| Crystal | Space group | System | Method | Remark | Result |
|---|---|---|---|---|---|
| K₂AuBi | Cmcm | - | r²SCAN+rVV10 | - | modulus of the gold nuclear quadrupole coupling e²Qq/h 563 MHz; highest ν_NQR(Au) 281 MHz |
| BaNb₂O₃(PO₄)₂ | R-3c | electrons | HSE06 with spin–orbit coupling | - | Seebeck coefficient at 900 K and a carrier concentration of 1e+18 cm⁻³ -831 uV/K; Seebeck coefficient at 900 K and a carrier concentration of 1e+19 cm⁻³ -632 uV/K; Seebeck coefficient at 900 K and a carrier concentration of 1e+20 cm⁻³ -434 uV/K; Seebeck coefficient at 900 K and a carrier concentration of 1e+21 cm⁻³ -234 uV/K |
| Sc₃MnCo₈ | R3m | - | r²SCAN with spin–orbit coupling | - | mL(Mn) with spins along the c direction 0.016 μB; orbital moment μL of Mn for spins parallel to the a axis 0.015 μB |
| La₅Bi₂Sb₂ | Cmce | 121Sb Mössbauer spectrum | r²SCAN+rVV10 | - | chemical isomer shift of antimony with respect to InSb 1.17 mm/s; Sb Mössbauer quadrupole coupling constant e²qQ -2.22 mm/s; Vzz(Sb) 5.06 ×10²¹ V/m²; EFG asymmetry (Sb) 0.83 |
| Rb₂KNp₂O₇ | P2₁ | - | r²SCAN | - | magnetic moment 0.00 μB per atom |
| AuCrI₄ | C2/c | 197Au Mössbauer spectrum | r²SCAN+rVV10 | - | quadrupole splitting ΔEQ of Au -4.09 mm/s; Vzz(Au) -38.6 ×10²¹ V/m²; EFG asymmetry (Au) 0.05 |
| TaN(11-20) [P-62m]/tetragonal SrGa₄(112) | - | - | r²SCAN+rVV10 | - | V_CPD 1.27 eV |
| Bi₄GeTe₇ | P-3m1 | neutral missing bismuth atom (VBi), Wyckoff 2d, x = 1/3, y = 2/3, z = 0.15, bismuth-rich growth | r²SCAN+rVV10 | ends as Ge on Bi's site, 4.5 Å from a vacancy of Ge | formation energy 1.42 eV |
| rhombohedral Bi₂Te₂Se(0001) on zircon-type GdVO₄(100) | - | - | r²SCAN+rVV10 with HSE06 band edges | 4f levels left out; this method missed its lab check | barrier height for electrons going from the substrate to the film -1.10 eV |
| rutile-type TiO₂(110) with a Tl(0001) overlayer | - | - | r²SCAN+rVV10 | this method failed a lab check: a work of adhesion's change between two substrates | separation work 0.62 J/m^2; Wad (capped at 2γ_metal) 0.62 J/m^2; contact angle θ 71 ° |
| TaVB₃ | Cmcm | - | r²SCAN | - | lowest plasmon energy 23.08 eV |
| MoMn₂Pt₉ | P4/mmm | - | r²SCAN with spin–orbit coupling | - | mL(Mo) with spins along the c direction 0.055 μB; mL(Mn) with spins along the c direction 0.026 μB; Mo orbital moment for magnetization along [110] 0.048 μB; Mn orbital moment for magnetization along [110] 0.028 μB |